Computed values

HSE06+D3(BJ) gives cubic PbCsBr3 a calculated energy gap of 2.09 eV.

DFT-PBEsol gives Ag5PS4Cl2 (Amm2) (+3% uniaxial strain along [001], other dimensions held) a hole conductivity effective mass (directional harmonic mean) of 1.463 m_e, an elastic strain energy of 3.226 meV per atom and a uniaxial stress (tension positive) of 1.618 GPa.

AM05 predicts that CsCl-type AuLi (Pm-3m) (+1% biaxial strain in the (111) plane) has an atomic volume of 14.6 Å^3/atom.

DFT-PBEsol gives Zr3Hf3N4O6 (Cm) an atomic volume of 13.9 Å^3/atom.

PBE+D3(BJ) gives β-AlLi (+3% uniaxial strain along [001], other dimensions held) an electronic DOS in a window of about ±0.2 eV centered on the Fermi energy of 0.158 states/eV per atom, a Fermi-surface average of vF of 5.963 10⁵ m/s, an elastic strain energy of 3.013 meV per atom and a uniaxial stress (tension positive) of 2.118 GPa.

DFT-PBE gives Ga2Rh3Mn2As (Pbam) a calculated gap between occupied and unoccupied bands at the sampled k-points (may overestimate the band gap, reported as 0 below 0.1 eV) of 0.00 eV.

DFT-r2SCAN predicts that WNi (P4/mmm) (-1.6% biaxial strain in the (001) plane) has a minimum optical phonon frequency ω_min at the Γ point (imaginary modes negative) of 173.8 cm⁻¹.

PET-OMAD-S (machine-learned potential) predicts that InB5N6 (P-6m2) (remark: doubtful: it includes the strain energy of another functional's geometry) has a formation enthalpy of 0.37 eV atom⁻¹.

DFT (LDA) gives Ti2SrBaO6 (P4/mmm) (at 12 GPa) an atomic volume of 11.3 Å^3/atom.

In the lab, Se (P3121) shows a shear modulus of 6.6 GPa (trigonal gray, polycrystal), a Young's modulus of 23.4 GPa (hexagonal, isotropic average from single-crystal elastic constants, ultrasonics), a C11 of 18.7 GPa (hexagonal, single crystal, 300 K), a C12 of 7.1 GPa (hexagonal, single crystal, 300 K) and a C13 of 25.2 GPa (trigonal, single crystal, 298 K). DFT-PBE gives Se (P3_121) (remark: doubtful: it relaxed to a cell whose proportions differ from the given one's by over 8%) a Hill-averaged shear modulus GH of 6.53 GPa, an isotropic Young's modulus in the Voigt–Reuss–Hill (VRH) scheme of 15.97 GPa, an elastic constant C11 of 7.77 GPa, an elastic constant C12 of 2.54 GPa and an elastic constant C13 of 9.47 GPa.

DFT-r2SCAN gives HfWO5 (C2/m) (Cm order with 71% unlike pairs) (remark: doubtful: it includes the strain energy of another functional's geometry) a relative energy vs. Pm ordering of -41.99 meV per atom.

MACE-MPA-0 (machine-learned potential) gives CoPtSi4 (P4/mmm) an elastic constant C44 of 43.31 GPa.

DFT-PBE predicts that a two-dimensional crystal of Mo2SeS3 has an electron effective mass of 0.51 m_e.

DFT-PBEsol gives MoCo (Pm-3m) an atomic volume of 13.0 Å^3/atom.

DFT-PBE gives Ge2ZrNbO6 (Amm2) an electronic DOS in a window of about ±0.2 eV centered on the Fermi energy of 0.345 states/eV per atom.

DFT-PBE predicts that GaNiPdCu (F-43m) (at 2.5 GPa) has an atomic volume of 12.9 Å^3/atom.

DFT-PBE predicts that NiAs-type AlP (P63/mmc) (-0.5% biaxial strain in the (0001) plane) (remark: without LO-TO splitting) has a highest Γ-point phonon frequency of 424 cm⁻¹.

DFT-PBEsol predicts that Ga2FeLaO6 (I-42m) has a formation enthalpy of -2.00 eV atom⁻¹.

PW91 predicts that NiSi (Pmmn) has an electronic DOS in a window of about ±0.2 eV centered on the Fermi energy of 0.275 states/eV per atom and a Fermi-surface average of vF of 5.843 10⁵ m/s.

GFN1-xTB (tight binding) predicts that CSi15 (Amm2) has an atomic volume of 20.4 Å^3/atom.

DFT-PBE predicts that Sn4SSe5Te2 (P3m1) (remark: doubtful: it includes the strain energy of another functional's geometry) has a formation enthalpy of -0.21 eV atom⁻¹.

HSE06@PBE predicts that SnSiO4 (P2_1) has a calculated energy gap of 4.28 eV.

GFN1-xTB (tight binding) gives B20 CoSi (P213) an atomic volume of 11.5 Å^3/atom.

DFT-PBE predicts that Hg2GeSe4 (Aem2) (remark: doubtful: it includes the strain energy of another functional's geometry) has a relative energy vs. I-4 ordering of 56.03 meV per atom.